Computed values

Ni₂Si₂TiZr [R3m, rhombohedral]
functional: LDA (VWN)
calculated minimum direct band gap: 0.949 eV